| compound | space group | case | functional | Bader charge on Os at the site closest to the fault plane [e] | nearest-neighbour distance of Os at the site closest to the fault plane [angstrom] | osmium Bader net charge away from the fault (bulk-like site) [e] | distance between Os and its closest neighboring atom, far from the fault [angstrom] | relaxation volume far from the fault [Å3] |
|---|---|---|---|---|---|---|---|---|
| Au | Fm-3m | Os substituting for Au at the (111) coherent twin boundary | r2SCAN meta-GGA | 0.29 | 2.871 | 0.31 | 2.865 | -3.5 |